Simulation summary

| Formula | Symmetry | System | Method | Molecular N2 adsorption energy (DFT, r2SCAN) [eV] |
|---|---|---|---|---|
| CaCu5-type SrPt5 | - | (10-10) face | r²SCAN | -1.27 |
| Ce2Mg2Zn15 | R-3m | (0001) face | r²SCAN | -0.59 |
| Mg2PtGe | P6_3/mmc | (0001) face | r²SCAN | -0.42 |
| La2AgSi3 | Fmmm | (111) face | r²SCAN | -0.73 |